Calculated properties

crystal	space group	functional	magnetic moment [μB per atom]
Rb2MnCl6	Fm-3m	r²SCAN+U	0.00
Na2BaSe2	Cmc21	r²SCAN+rVV10	0.00
LaPtAl	Pbcm	r²SCAN	0.00
defect chalcopyrite CdGa2Se4	I-4	r²SCANh	0.00